Simulation summary

Compound & System & Method & Remark & Result \\
\hline
polar orthorhombic Hf$_{0.5}$Zr$_{0.5}$O$_{2}$ (space group Pca2₁) & (101) film with ε$_{xx}$ = ε$_{yy}$ = 0% in the film plane, one Hf$_{16}$Zr$_{16}$O$_{64}$ SQS supercell, homogeneous reversal, former spacer layers carrying the polarization afterwards and former polar layers acting as spacers & r²SCAN+rVV10 & another path to the same state is lower & transition-state cell volume normalised by the number of cation sites 35.36 Å3; calculated energy band gap (at the transition state) 4.98 eV \\
(Be, Ti)-codoped AlN in the rocksalt structure (8.33% and 8.33% of cation sites, respectively) & fully relaxed Al$_{40}$Be$_{4}$Ti$_{4}$N$_{48}$ supercell, one special quasi-random structure & r²SCAN+rVV10 & - & cell volume divided by the number of cation sites 16.57 Å3 \\
P42/nmc-phase Hf$_{0.5}$Zr$_{0.5}$O$_{2}$ whose cation sites are 6.25% Mg and whose O sites are 3.12% vacant, the vacancies compensating the dopant & epitaxially strained to the (111) plane of the polar phase at -2% biaxial strain, in its own lowest-energy orientation, single Hf$_{15}$Zr$_{15}$Mg$_{2}$O$_{62}$ SQS & r²SCAN+rVV10 & the tetragonal cell is distorted, and is tetragonal only on average & cell volume divided by the number of cation sites 33.13 Å3; average in-plane stress (positive = tensile, negative = compressive) -1.2 GPa \\
HfO$_{2}$:(Sr,W) in the polar Pca2₁ phase, on 6.25% and 6.25% of cation sites respectively & no applied stress, one quasirandom Hf$_{28}$Sr$_{2}$W$_{2}$O$_{64}$ supercell, single-domain homogeneous reversal, Pbcm-mediated, O crossing from one side of the cation planes to the other & r²SCAN+rVV10 & - & transition-state cell volume normalised by the number of cation sites 32.95 Å3; calculated energy band gap (at the transition state) 2.79 eV \\
layered hexagonal phase of AlN containing magnesium at 16.7% and silicon at 16.7% of the cation sites, constrained to stay flat & -3% biaxial strain relative to the wurtzite phase's (0001) plane, one Al$_{32}$Mg$_{8}$Si$_{8}$N$_{48}$ SQS cell & r²SCAN+rVV10 & - & cell volume divided by the number of cation sites 19.47 Å3; c/a 1.628; average in-plane stress (positive = tensile, negative = compressive) -41.4 GPa \\
wurtzite-type AlN with magnesium substituted on 12.5% and germanium on 12.5% of the cation sites & zero stress, single Al$_{36}$Mg$_{6}$Ge$_{6}$N$_{48}$ SQS, homogeneous polarization switching via the nonpolar h-BN-like phase & r²SCAN+rVV10 & - & transition-state cell volume normalised by the number of cation sites 20.18 Å3; saddle-point c/a ratio 1.290; calculated energy band gap (at the transition state) 2.60 eV \\
wurtzite-type GaN with beryllium substituted on 4.17% and germanium on 4.17% of the cation sites & 0 GPa, one Ga$_{44}$Be$_{2}$Ge$_{2}$N$_{48}$ quasirandom supercell, lowest of the unconstrained ferroelectric switching paths found, 48 formula units & r²SCAN+rVV10 & - & transition-state cell volume normalised by the number of cation sites 22.82 Å3; saddle-point c/a ratio 1.650; calculated energy band gap (at the transition state) 2.27 eV \\
Pca2₁ Hf$_{0.5}$Zr$_{0.5}$O$_{2}$ with 3.12% Zn on cation sites, compensated by vacancies on 1.56% of O sites & (111) film with ε$_{xx}$ = ε$_{yy}$ = -2% in the film plane, one Zr$_{16}$Hf$_{15}$ZnO$_{63}$ SQS supercell, homogeneous reversal, former spacer layers carrying the polarization afterwards and former polar layers acting as spacers & r²SCAN+rVV10 & - & transition-state cell volume normalised by the number of cation sites 33.32 Å3; calculated energy band gap (at the transition state) 4.17 eV \\
wurtzite AlN doped with Zr (6.25% of cation sites), charge-compensated by cation vacancies (2.08% of cation sites) & (0001) layer, +2% biaxial strain, one quasi-random Al$_{44}$Zr$_{3}$N$_{48}$ structure, lowest polarization-inversion path found with no constraint on the path, 48 formula units & r²SCAN+rVV10 & - & transition-state cell volume normalised by the number of cation sites 21.82 Å3; saddle-point c/a ratio 1.521; calculated energy band gap (at the transition state) 2.74 eV \\
Ca/Mo co-doped tetragonal HfO$_{2}$ (P42/nmc) with 3.12% Ca and 3.12% Mo on the cation sites & fully relaxed Hf$_{30}$CaMoO$_{64}$ supercell, one special quasi-random structure & r²SCAN+rVV10 & - & cell volume divided by the number of cation sites 33.25 Å3 \\
erbium-doped HfO$_{2}$, antipolar orthorhombic phase (Pbca), 6.25% of cation sites doped, 1.56% of oxygen sites vacant as compensation & epitaxially strained to the (001) plane of the polar phase at 0% biaxial strain, in its own lowest-energy orientation, single Hf$_{30}$Er$_{2}$O$_{63}$ SQS & r²SCAN+rVV10 & - & cell volume divided by the number of cation sites 33.37 Å3; average in-plane stress (positive = tensile, negative = compressive) 1.0 GPa \\
N-doped m-Hf$_{0.5}$Zr$_{0.5}$O$_{2}$ (P21/c), 3.12% of anion sites substituted, with 1.56% compensating O vacancies & epitaxially strained to the (001) plane of the polar phase at -2% biaxial strain, in its own lowest-energy orientation, single Hf$_{16}$Zr$_{16}$O$_{61}$N$_{2}$ SQS & r²SCAN+rVV10 & - & cell volume divided by the number of cation sites 33.75 Å3; average in-plane stress (positive = tensile, negative = compressive) -10.0 GPa \\
layered hexagonal phase of AlN containing zinc at 12.5% and tin at 12.5% of the cation sites, constrained to stay flat & fully relaxed Al$_{36}$Zn$_{6}$Sn$_{6}$N$_{48}$ supercell, one special quasi-random structure & r²SCAN+rVV10 & - & cell volume divided by the number of cation sites 21.08 Å3; c/a 1.300 \\
ZrO$_{2}$ in the antipolar Pbca structure with a cation-site Ce doping level of 12.5% & epitaxially strained to the (111) plane of the polar phase at +2% biaxial strain, in its own lowest-energy orientation, single Zr$_{28}$Ce$_{4}$O$_{64}$ SQS & r²SCAN+rVV10 & - & cell volume divided by the number of cation sites 35.51 Å3; average in-plane stress (positive = tensile, negative = compressive) 7.6 GPa \\
Pca2₁ HfO$_{2}$ with 6.25% La on cation sites, compensated by vacancies on 1.56% of O sites & epitaxially strained to the (111) plane of the polar phase at -3% biaxial strain, in its own lowest-energy orientation, single Hf$_{30}$La$_{2}$O$_{63}$ SQS & r²SCAN+rVV10 & - & cell volume divided by the number of cation sites 32.85 Å3; average in-plane stress (positive = tensile, negative = compressive) -12.0 GPa \\
ZB AlN containing 4.17% calcium and 4.17% germanium (cation basis) & fully relaxed Al$_{44}$Ca$_{2}$Ge$_{2}$N$_{48}$ supercell, one special quasi-random structure & r²SCAN+rVV10 & - & cell volume divided by the number of cation sites 21.33 Å3 \\
yttrium-doped Al$_{0.67}$Sc$_{0.33}$N, hexagonal BN-like polymorph with planarity enforced, 16.7% cation-site doping & +3% biaxial strain relative to the wurtzite phase's (0001) plane, one Al$_{24}$Sc$_{16}$Y$_{8}$N$_{48}$ SQS cell & r²SCAN+rVV10 & - & cell volume divided by the number of cation sites 24.03 Å3; c/a 1.288; average in-plane stress (positive = tensile, negative = compressive) -3.2 GPa \\
Pca2₁ HfO$_{2}$ with 6.25% Ba on cation sites, compensated by vacancies on 3.12% of O sites & (001) film, +2% biaxial strain, Hf$_{30}$Ba$_{2}$O$_{62}$ SQS cell, homogeneous polarization switching via Pbcm with O crossing the cation planes & r²SCAN+rVV10 & - & transition-state cell volume normalised by the number of cation sites 33.94 Å3; calculated energy band gap (at the transition state) 3.92 eV \\
La/V co-doped tetragonal ZrO$_{2}$ (P42/nmc) with 3.12% La and 3.12% V on the cation sites & fully relaxed Zr$_{30}$LaVO$_{64}$ supercell, one special quasi-random structure & r²SCAN+rVV10 & - & cell volume divided by the number of cation sites 33.94 Å3 \\
Pca2₁ Hf$_{0.5}$Zr$_{0.5}$O$_{2}$ with 3.12% Sr on cation sites, compensated by vacancies on 1.56% of O sites & (111) layer, +2% biaxial strain, one quasi-random Zr$_{16}$Hf$_{15}$SrO$_{63}$ structure, lowest polarization-inversion path found with no constraint on the path, 32 formula units & r²SCAN+rVV10 & - & transition-state cell volume normalised by the number of cation sites 34.11 Å3; calculated energy band gap (at the transition state) 4.48 eV \\
Pca2₁ Hf$_{0.5}$Zr$_{0.5}$O$_{2}$ with 6.25% Gd on cation sites, compensated by vacancies on 1.56% of O sites & (001) thin film, in-plane biaxial strain +2%, one Hf$_{15}$Zr$_{15}$Gd$_{2}$O$_{63}$ quasirandom supercell, homogeneous ferroelectric switching with the path passing through the tetragonal polymorph & r²SCAN+rVV10 & the tetragonal structure is no minimum here, so the path may pass by others; 4f levels left out & transition-state cell volume normalised by the number of cation sites 35.04 Å3; calculated energy band gap (at the transition state) 4.16 eV \\
Pca2₁ HfO$_{2}$ with 6.25% Lu on cation sites, compensated by vacancies on 1.56% of O sites & (001) layer, -2% biaxial strain, one quasi-random Hf$_{30}$Lu$_{2}$O$_{63}$ structure, lowest polarization-inversion path found with no constraint on the path, 32 formula units & r²SCAN+rVV10 & - & transition-state cell volume normalised by the number of cation sites 32.62 Å3; calculated energy band gap (at the transition state) 3.94 eV \\
Al/Mo-codoped HfO$_{2}$ in the antipolar Pbca phase, 12.5 cation% Al and 6.25 cation% Mo & fully relaxed Hf$_{26}$Al$_{4}$Mo$_{2}$O$_{64}$ supercell, one special quasi-random structure & r²SCAN+rVV10 & - & cell volume divided by the number of cation sites 32.02 Å3 \\
HfO$_{2}$ in the antipolar Pbca structure with a cation-site Ti doping level of 6.25% & epitaxially strained to the (111) plane of the polar phase at -2% biaxial strain, in its own lowest-energy orientation, single Hf$_{30}$Ti$_{2}$O$_{64}$ SQS & r²SCAN+rVV10 & - & cell volume divided by the number of cation sites 31.91 Å3; average in-plane stress (positive = tensile, negative = compressive) -8.0 GPa \\